crystal, system, method, remark, molecular adsorption energy (negative if bound) [eV]
amorphous Al2O3 with 7.2 OH/nm², "bis(tert-butylimido)bis(dimethylamido)molybdenum adsorbed on a full inhibitor layer of bis(dimethylamino)dimethylsilane (bound by SiMe2(NMe2)2 + H* → SiC4H12N* + C2H7N; 1.8 per nm²), less one molecule per cell,, 1.11 nm² cell", ωB97M-V//r²SCAN+rVV10, not checked against measurements; crowded by its periodic images; it binds more strongly between the inhibitors; one patch of a glass that a learned potential made; the slab has a lower form, -1.41
bare Ru(0001), "H2 adsorbed on a full inhibitor layer of ethanol (bound by EtOH → C2H5O* + ½ H2; 5.7 per nm²), 1.57 nm² cell", optB88-vdW//r²SCAN+rVV10, r2SCAN+rVV10 missed its lab check on layers' densities and losses; includes a rearrangement of the surface; the adsorbed molecule has a nearly broken bond, -0.02
clean Mo(110), "MoO2Cl2 adsorbed on a full inhibitor layer of 1-hexyne (bound by BuCCH → C6H9* + ½ H2; 5.9 per nm²), less one molecule per cell,, 1.54 nm² cell", r²SCAN+rVV10, not checked against measurements; it binds more strongly between the inhibitors, -0.64
bare TiN(100) slab, "tricarbonyl(trimethylenemethane)ruthenium adsorbed on a full inhibitor layer of butylphosphonic acid (bound by BuPO3H2 → PC4H10O3* + ½ H2; 5.6 per nm²), 1.78 nm² cell", rev-vdW-DF2//r²SCAN+rVV10, not checked against measurements; its electronic state is in doubt, -0.31
amorphous SiO2 with 4.1 OH/nm², "HfCl4 adsorbed on a full inhibitor layer of CF3COOH (bound by CF3COOH + OH* → C2O2F3* + H2O; 3.4 per nm²), 1.45 nm² cell", rev-vdW-DF2//r²SCAN+rVV10, not checked against measurements; one patch of a glass that a learned potential made; the slab has a lower form, -0.53
clean W(110), "MoOCl4 adsorbed on a full inhibitor layer of trimethoxy(propyl)silane (bound by Si(nPr)(OMe)3 → SiC5H13O2* + CH2O* + ½ H2; 2.0 per nm²), 1.48 nm² cell", r²SCAN+rVV10, "not checked against measurements; the adsorbed precursor is ionized, so this holds only at about one per cell", -2.86
bare Cu(111), "MoCl5 adsorbed on a full inhibitor layer of butylphosphonic acid (bound by BuPO3H2 → PC4H10O3* + ½ H2; 5.4 per nm²), 1.48 nm² cell", r²SCAN+rVV10, "not checked against measurements; the adsorbed precursor is ionized, so this holds only at about one per cell", -1.04
hydroxylated m-ZrO2(-111) with 4.5 bridging OH/nm², "tetrakis(dimethylamido)hafnium adsorbed on a full inhibitor layer of butylphosphonic acid (bound by BuPO3H2 + OH* → PC4H10O3* + H2O; 4.5 per nm²), 1.33 nm² cell", rev-vdW-DF2//r²SCAN+rVV10, not checked against measurements; the reference layer relaxed to a lower form, -0.63
amorphous HfO2 with 6.7 OH/nm², "acetylacetone (enol) adsorbed, 1.19 nm² cell", rev-vdW-DF2//r²SCAN+rVV10, not checked against measurements; one patch of a glass that a learned potential made, -1.16
a-Si3N4 with 4.3 NH2/nm² and 4.3 NH/nm², "(cyclopentadienyl)tris(dimethylamido)hafnium adsorbed on a full inhibitor layer of butylamine (bound by BuNH2 → C4H11N*; 1.7 per nm²), 1.16 nm² cell", ωB97M-V//r²SCAN+rVV10, not checked against measurements; one patch of a glass that a learned potential made; the slab has a lower form, -1.25
"amorphous WO3 slab with a surface OH density of 4.1 per nm², modeling the native oxide on tungsten", "H2O adsorbed on a full inhibitor layer of butanethiol (bound by BuSH + OH* → C4H9S* + H2O; 4.1 per nm²), 1.46 nm² cell", optB88-vdW//r²SCAN+rVV10, r2SCAN+rVV10 missed its lab check on layers' densities and losses; one patch of a glass that a learned potential made, -0.55
amorphous TiO2 with 4.1 OH/nm², "tetrakis(dimethylamido)hafnium adsorbed on a full inhibitor layer of aniline (bound by aniline + OH* → C6H6N* + H2O; 2.7 per nm²), less one molecule per cell,, 1.46 nm² cell", r²SCAN+rVV10, not checked against measurements; one patch of a glass that a learned potential made, -2.28